Computed values

With r²SCAN, we obtain for triclinic In₂Au₄Ge (space group P1̄, #2) an EFG V_zz (Ge) of 2.59 ×10²¹ V/m², a η of the EFG at Ge of 0.48, a size of the Ge NMR quadrupolar coupling C_Q of 12.3 MHz and a highest-frequency Ge NQR line of 2.01 MHz.

With r²SCAN, we obtain for tetragonal Pd₅LuAs (space group P4/mmm, #123) an EFG V_zz (Lu) of -0.54 ×10²¹ V/m², a η of the EFG at Lu of 0.00, a size of the Lu NMR quadrupolar coupling C_Q of 45.9 MHz, a highest-frequency Lu NQR line of 9.84 MHz, an EFG V_zz (As) of 3.07 ×10²¹ V/m² and a η of the EFG at As of 0.00.

Calculations on Ti6Mn5Rh (space group Immm) with r²SCAN yield an EFG V_zz (Rh) of 0.82 ×10²¹ V/m² and a η of the EFG at Rh of 0.96.

With r²SCAN, we obtain for tetragonal ordered Sc₃In₀.₅Al₀.₅ (space group P4/mmm, #123) an EFG V_zz (In) of 1.07 ×10²¹ V/m², a η of the EFG at In of 0.00, a size of the In NMR quadrupolar coupling C_Q of 20.0 MHz, a highest-frequency In NQR line of 3.33 MHz, an EFG V_zz (Al) of -0.22 ×10²¹ V/m² and a η of the EFG at Al of 0.00.

Calculations on NaClO2 (space group C2/c) with r²SCAN yield an EFG V_zz (Na) of 0.58 ×10²¹ V/m², a η of the EFG at Na of 0.91, a size of the Na NMR quadrupolar coupling C_Q of 1.46 MHz, a highest-frequency Na NQR line of 0.826 MHz, an EFG V_zz (Cl) of -51.9 ×10²¹ V/m² and a η of the EFG at Cl of 0.47.

With r²SCAN, we obtain for orthorhombic GaZn₂La (space group Amm2, #38) an EFG V_zz (Ga) of -2.68 ×10²¹ V/m², a η of the EFG at Ga of 0.28, a size of the Ga NMR quadrupolar coupling C_Q of 11.1 MHz and a highest-frequency Ga NQR line of 5.61 MHz.

With r²SCAN, we obtain for Gd₂Pb₂O₇ pyrochlore an EFG V_zz (Pb) of 26.6 ×10²¹ V/m², a η of the EFG at Pb of 0.00, an EFG V_zz (Gd) of -13.8 ×10²¹ V/m², a η of the EFG at Gd of 0.00, a size of the Gd NMR quadrupolar coupling C_Q of 424 MHz and a highest-frequency Gd NQR line of 212 MHz.

With r2SCAN+rVV10, we obtain for monoclinic ZrTe₂I₂ (space group C2/m, #12) an EFG V_zz (Zr) of -1.96 ×10²¹ V/m², a η of the EFG at Zr of 0.61, a size of the Zr NMR quadrupolar coupling C_Q of 8.34 MHz, a highest-frequency Zr NQR line of 2.35 MHz, an EFG V_zz (I) of 25.3 ×10²¹ V/m² and a η of the EFG at I of 0.99.

Calculations on TiTaRh (space group Cmcm) with r²SCAN yield an EFG V_zz (Ti) of 1.32 ×10²¹ V/m², a η of the EFG at Ti of 0.71, a size of the Ti NMR quadrupolar coupling C_Q of 7.88 MHz, a highest-frequency Ti NQR line of 1.60 MHz, an EFG V_zz (Ta) of -8.84 ×10²¹ V/m² and a η of the EFG at Ta of 0.51.

With r²SCAN, we obtain for tetragonal Ga₄Zn₃Ca₂Ge (space group P4̄m2, #115) an EFG V_zz (Ca) of 1.12 ×10²¹ V/m², a η of the EFG at Ca of 0.66, a size of the Ca NMR quadrupolar coupling C_Q of 1.10 MHz, a highest-frequency Ca NQR line of 0.225 MHz, an EFG V_zz (Ge) of -5.89 ×10²¹ V/m² and a η of the EFG at Ge of 0.00.

With r²SCAN, we obtain for tetragonal Ga₂Rh₂La (space group I4/mmm, #139) an EFG V_zz (La) of -15.7 ×10²¹ V/m², a η of the EFG at La of 0.00, a size of the La NMR quadrupolar coupling C_Q of 78.4 MHz, a highest-frequency La NQR line of 16.8 MHz, an EFG V_zz (Rh) of 2.65 ×10²¹ V/m² and a η of the EFG at Rh of 0.00.

Calculations on monoclinic SrPuO₈Te₂ (space group C2/m, #12) with r2SCAN+rVV10 yield an EFG V_zz (Sr) of 10.4 ×10²¹ V/m², a η of the EFG at Sr of 0.77, a size of the Sr NMR quadrupolar coupling C_Q of 76.7 MHz, a highest-frequency Sr NQR line of 12.1 MHz, an EFG V_zz (Te) of -48.7 ×10²¹ V/m² and a η of the EFG at Te of 0.28.

With r²SCAN, we obtain for monoclinic ScLi₂SbSe₄ (space group P2/m, #10) an EFG V_zz (Sc) of -0.25 ×10²¹ V/m², a η of the EFG at Sc of 0.75, a size of the Sc NMR quadrupolar coupling C_Q of 1.30 MHz, a highest-frequency Sc NQR line of 0.263 MHz, an EFG V_zz (Sb) of 1.88 ×10²¹ V/m² and a η of the EFG at Sb of 0.02.

With r²SCAN, we obtain for tetragonal In₂Mg₂La (space group I4/mmm, #139) an EFG V_zz (La) of 6.64 ×10²¹ V/m², a η of the EFG at La of 0.00, a size of the La NMR quadrupolar coupling C_Q of 33.1 MHz, a highest-frequency La NQR line of 7.09 MHz, an EFG V_zz (Mg) of -0.69 ×10²¹ V/m² and a η of the EFG at Mg of 0.00.

Calculations on Cs2CrH4F10 (space group P21/c) with r2SCAN+U yield an EFG V_zz (Cs) of 3.07 ×10²¹ V/m², a η of the EFG at Cs of 0.15, a size of the Cs NMR quadrupolar coupling C_Q of 0.255 MHz, a highest-frequency Cs NQR line of 0.054 MHz, an EFG V_zz (Cr) of -10.2 ×10²¹ V/m² and a η of the EFG at Cr of 0.37.

Calculations on orthorhombic In₅Rh₂Ba (space group Immm, #71) with r²SCAN yield an EFG V_zz (Ba) of 8.08 ×10²¹ V/m², a η of the EFG at Ba of 0.00, a size of the Ba NMR quadrupolar coupling C_Q of 46.1 MHz, a highest-frequency Ba NQR line of 23.1 MHz, an EFG V_zz (Rh) of -1.94 ×10²¹ V/m² and a η of the EFG at Rh of 0.48.